{"formula": "NiPtRu2", "sg": "Pmm2", "xc": "PBEsol", "remark": "without LO-TO splitting", "maximum zone-center phonon frequency (no LO-TO splitting) [cm^-1]": 246}
{"formula": "FeP", "sg": "I4_1md", "xc": "HSE06", "remark": "doubtful; without LO-TO splitting", "maximum zone-center phonon frequency (no LO-TO splitting) [cm^-1]": 395}
{"formula": "CuAuRb2Se2", "sg": "C2/m", "case": "under uniaxial strain of +2% in the [100] direction, other dimensions fixed", "xc": "PBEsol", "ε(0)": 9}
{"formula": "Nb2Ba2O7", "sg": "C2/m", "xc": "BEEF-vdW", "formation energy [eV/atom]": -3.0}